Computed values

Crystal	Theory	Remark	Bond dissociation energy at 0 K [eV]
the gas-phase dissociation PbOF → PbF + O	CCSD(T)//ωB97X-D3(BJ)	not checked against measurements	2.67
gas-phase dissociation MoCpF → MoF + Cp	PBE0-D3(BJ)//ωB97X-D3(BJ)	not checked against measurements	3.91